Calculated properties

* gaseous InOCl, name: chlorooxoindium: ωB97M-V//ωB97X-D3(BJ) O 2p share of the orbital emptied by vertical ionization 89 %, In 5p share of the orbital emptied by vertical ionization 7 %, root-mean-square radius of the orbital emptied by vertical ionization 1.1 Å
* gaseous GaCl(OH)2, name: chlorodihydroxogallium: ωB97M-V//ωB97X-D3(BJ) O 2p share of the orbital emptied by vertical ionization 99 %, root-mean-square radius of the orbital emptied by vertical ionization 1.7 Å
* gaseous As(OMe)3, name: trimethoxyarsine: ωB97M-V//ωB97X-D3(BJ) O 2p share of the orbital emptied by vertical ionization 55 %, As 4p share of the orbital emptied by vertical ionization 19 %, As 4s share of the orbital emptied by vertical ionization 12 %, H 1s share of the orbital emptied by vertical ionization 6 %, C 2p share of the orbital emptied by vertical ionization 4 %, root-mean-square radius of the orbital emptied by vertical ionization 1.9 Å
* gaseous MgCl(OtBu), name: (tert-butoxo)chloromagnesium: ωB97M-V//ωB97X-D3(BJ) O 2p share of the orbital emptied by vertical ionization 66 %, C 2p share of the orbital emptied by vertical ionization 24 %, H 1s share of the orbital emptied by vertical ionization 4 %, root-mean-square radius of the orbital emptied by vertical ionization 1.5 Å
* gaseous O2CH, name: the neutral radical of the formato ligand: ωB97M-V//ωB97X-D3(BJ) (remark: spin-contaminated) O 2p share of the orbital emptied by vertical ionization 81 %, H 1s share of the orbital emptied by vertical ionization 16 %, root-mean-square radius of the orbital emptied by vertical ionization 1.2 Å
* gaseous CO(OH)2, name: carbonic acid: ωB97M-V//ωB97X-D3(BJ) O 2p share of the orbital emptied by vertical ionization 98 %, root-mean-square radius of the orbital emptied by vertical ionization 1.3 Å
* gaseous Cu(OMe), name: methoxocopper: ωB97M-V//ωB97X-D3(BJ) O 2p share of the orbital emptied by vertical ionization 71 %, Cu 3d share of the orbital emptied by vertical ionization 13 %, H 1s share of the orbital emptied by vertical ionization 11 %, root-mean-square radius of the orbital emptied by vertical ionization 1.4 Å
* gaseous c-C2H4O, name: ethylene oxide: ωB97M-V//ωB97X-D3(BJ) O 2p share of the orbital emptied by vertical ionization 80 %, H 1s share of the orbital emptied by vertical ionization 14 %, C 2p share of the orbital emptied by vertical ionization 4 %, root-mean-square radius of the orbital emptied by vertical ionization 1.2 Å
* gaseous PtO(OH)2, name: dihydroxooxoplatinum: ωB97M-V//ωB97X-D3(BJ) O 2p share of the orbital emptied by vertical ionization 71 %, Pt 5d share of the orbital emptied by vertical ionization 27 %, root-mean-square radius of the orbital emptied by vertical ionization 1.3 Å
* gaseous Si(OMe)4, name: tetramethoxysilane: ωB97M-V//ωB97X-D3(BJ) O 2p share of the orbital emptied by vertical ionization 77 %, H 1s share of the orbital emptied by vertical ionization 14 %, C 2p share of the orbital emptied by vertical ionization 6 %, root-mean-square radius of the orbital emptied by vertical ionization 2.2 Å